Formula	Symmetry	measured	Method	ΔH_f [eV per atom]
orthorhombic ordered W0.5Mo0.5B2	Pmmn, orthorhombic	-	r²SCAN	-0.36
Sr2Mg2Ta3Fe2Ni2Sb3As2S2	I-4m2	-	r²SCAN	-0.82
15R-ZnS	-	ZnS (phase not stated): formation enthalpy = -206 kJ/mol (298 K)	r2SCAN+rVV10	-0.97
triclinic PbYBiZrO6	P-1, triclinic	-	r2SCAN+rVV10	-2.69